First-principles data

| formula | symmetry | case | method | remark | result |
|---|---|---|---|---|---|
| Mg2OS | Pmmn | - | DFT (r2SCAN) | - | ΔEf -2.3 eV/atom |
| Sc₂Al₅Si | P4/mmm | - | DFT (PBEsol) | - | ΔEf -0.4 eV/atom |
| Cu4Zn3Sn | Im-3m | - | DFT (r2SCAN) | - | energy width of the hyperbolic regime 0.00 eV; C* 4; L* 88; colour coordinate a* -2; CIELAB yellow-blue coordinate b* 3; smallest principal value of ħω_p 7.86 eV |
| zinc-blende tin carbide | - | - | hybrid DFT (HSE06) | - | volume 16 A^3/atom |
| half-Heusler titanium cobalt antimonide | F4̄3m | carriers: holes | PBEsol, with HSE06's band energies | - | hole mobility along the highest-mobility axis (full matrix elements) 55 cm² V⁻¹ s⁻¹; μ(m*_DOS/m0)^(3/2) for holes 220 cm² V⁻¹ s⁻¹; hole transport lifetime τtr 36 fs; magnitude of the Seebeck coefficient at a hole concentration of 10¹⁸ cm⁻³ in that model 590 μV K⁻¹; acoustic-phonon contribution to the hole resistivity, to the nearest 5% 25 %; hole density-of-states effective mass (HSE06 bands) 2.50 m_e |
| Sc₂SeS | R3m | - | DFT (PBEsol) | - | G-modulus 63 GPa; Young's modulus of elasticity 157 GPa |
| YCCl | C2/m | - | DFT (r2SCAN) | - | smallest principal value of ħω_p 0.27 eV; ratio of the second-largest to the largest principal plasma energy 0.73; total solar absorptance of a smooth, flat surface 52 %; daylight transmittance at a film thickness of 200 nm 50 %; −ε′/ε″ (555 nm) 0.00; R at 555 nm 36 % |
| trifluoroborane (BF₃) | P6₃/m | scheme: MBD, parts: molecules | HSE06+MBD (on r2SCAN+D3's structures) | - | HSE06+MBD lattice energy 21.0 kJ mol⁻¹ |
| SbAsSe₃ | P2₁/c | - | DFT (r2SCAN) | - | crystal density 4.83 g/cc; decomposition energy (negative if stable) 14 meV per atom; E_coh 2.80 eV/atom |
| Mg₂GaAl₃C₄ | P3̄m1 | - | hybrid DFT (HSE06) | without LO-TO splitting | highest optical phonon frequency at Γ 735 cm-1 |
| HfTa₃B₈ | P6/mmm | - | DFT (r2SCAN) | - | net spin moment 0.0 μ_B/atom |
| TiNb₂Sn | P4₂/mmc | - | DFT (r2SCAN) | - | volume 18 A^3/atom |